Simulation summary

At the DFT (r2SCAN) level, CaCu4Al8 (space group I4/mmm) (r2SCAN structure) shows a Sharvin conductance per unit area through the (001) plane of 0.383 ×10¹⁵ S/m², a Sharvin conductance per unit area through the (100) plane of 0.373 ×10¹⁵ S/m², a Sharvin conductance per unit area through the (110) plane of 0.406 ×10¹⁵ S/m², a Sharvin conductance per unit area through the (101) plane of 0.394 ×10¹⁵ S/m² and a Sharvin conductance per unit area through the (111) plane of 0.407 ×10¹⁵ S/m².
According to TASK, cubic ZrP (remark: not checked against measurements) has a Sharvin conductance per unit area through the (001) plane of 0.710 ×10¹⁵ S/m², a Sharvin conductance per unit area through the (110) plane of 0.803 ×10¹⁵ S/m², a Sharvin conductance per unit area through the (111) plane of 0.842 ×10¹⁵ S/m² and an average Sharvin conductance per unit area over all plane orientations of 0.797 ×10¹⁵ S/m².
At the DFT (PBEsol) level, Ca<sub>3</sub>Cu<sub>2</sub>Al<sub>7</sub> (space group R-3m) (r2SCAN-optimized geometry) shows a Sharvin conductance per unit area through the (0001) plane of 0.353 ×10¹⁵ S/m², a Sharvin conductance per unit area through the (10-10) plane of 0.529 ×10¹⁵ S/m², a Sharvin conductance per unit area through the (11-20) plane of 0.543 ×10¹⁵ S/m² and a Sharvin conductance per unit area through the (10-11) plane of 0.524 ×10¹⁵ S/m².
According to hybrid DFT (HSE06), tetragonal SnP (remark: not checked against measurements) has a Sharvin conductance per unit area through the (001) plane of 0.216 ×10¹⁵ S/m², a Sharvin conductance per unit area through the (100) plane of 0.776 ×10¹⁵ S/m², a Sharvin conductance per unit area through the (110) plane of 0.674 ×10¹⁵ S/m², a Sharvin conductance per unit area through the (101) plane of 0.660 ×10¹⁵ S/m², a Sharvin conductance per unit area through the (111) plane of 0.628 ×10¹⁵ S/m² and an average Sharvin conductance per unit area over all plane orientations of 0.593 ×10¹⁵ S/m².